We ran DFT (PBEsol) on ordered In0.4Al0.6As (R3m, no. 160) and found that its min. optical phonon freq. at Γ (imag. as negative) is 34.29 1/cm.

We ran SevenNet-l3i5 (machine-learned potential) on Ge2SiSn3 (P3m1, no. 156) and found that its min. optical phonon freq. at Γ (imag. as negative) is 32.85 1/cm.

We ran PET-OMAD-S (machine-learned potential) on Ge2Si3Sn (Imm2, no. 44) and found that its min. optical phonon freq. at Γ (imag. as negative) is 61.81 1/cm.

We ran PET-OMat-S (machine-learned potential) on InGaAsBi (R3m) and found that its min. optical phonon freq. at Γ (imag. as negative) is 34.22 1/cm.

When HfSe6Sn2 (C2/m, no. 12) is calculated with MACE-MPA-0+D3(BJ) (machine-learned potential), the min. optical phonon freq. at Γ (imag. as negative) is 37.24 1/cm.

We ran DFT (PBEsol) on Fe2PdRu (P4/mmm, no. 123) (remark: not the ground state) and found that its min. optical phonon freq. at Γ (imag. as negative) is 126.9 1/cm.

We ran PET-MAD-S 1.6 (machine-learned potential) on ordered Ba0.5Ca0.5Si2 (C2221, no. 20) and found that its min. optical phonon freq. at Γ (imag. as negative) is 70.44 1/cm.

We ran DFT (PBEsol) on CdCu2S4Ti (I-42m, no. 121) and found that its min. optical phonon freq. at Γ (imag. as negative) is 58.59 1/cm.

We ran PET-OMat-S (machine-learned potential) on PdNiSi2 (P4mm) and found that its min. optical phonon freq. at Γ (imag. as negative) is 143.0 1/cm.

We ran MACE-MPA-0 (machine-learned potential) on SSn3Te2 (P-3m1, no. 164) and found that its min. optical phonon freq. at Γ (imag. as negative) is -33.36 1/cm.

We ran MEAM (force field) on Co2FeMn (P4mm, no. 99) and found that its min. optical phonon freq. at Γ (imag. as negative) is 123.3 1/cm.

When ordered Hf0.5Ti0.5N (P-6m2, no. 187) is calculated with SevenNet-0 (machine-learned potential), the min. optical phonon freq. at Γ (imag. as negative) is 162.6 1/cm.